Cu23O24Sr [P-1]; r2SCAN+U; magnetization M 0.00 Bohr magnetons per atom